Compound  Symmetry  System  Functional  CBM depth below vacuum [eV]
(010) ordered Ga0.8Al0.2As surface  Cm  4.0 Å thick film  DFT (PBEsol)  3.7
ZrTeS4  -  two-dimensional (2D) nanosheet  DFT (PBEsol)  4.8
ZrSnS4  -  two-dimensional (2D) nanosheet  DFT (PBEsol)  5.3
Gadox (Gd2O2S)  -  (10-11) surface plane, 8.9 Å thick film  HISS  1.3
(100) BiVO4 surface  C2  12.6 Å thick film  hybrid DFT (HSE06)  4.3
(110) BaSr2CrF8 surface  P-1  7.1 Å thick film  DFT (PBEsol)  2.4
(001) LiInSi2O6 pyroxene surface  -  10.1 Å thick film  HSE12  3.5
As2Se3  -  two-dimensional (2D) nanosheet  DFT (r2SCAN)  4.6
(010) ordered Mg0.25Zn0.75O surface  P21/m  4.5 Å thick film  DFT (r2SCAN)  4.6
(010) Y4N2STe2 surface  C2/m  7.9 Å thick film  DFT (PBEsol)  3.0
(100) FrRb4H5 surface  Immm  4.2 Å thick film  DFT (r2SCAN)  0.6
(100) SrSeO4 surface  Cmcm  11.2 Å thick film  DFT (PBEsol)  3.7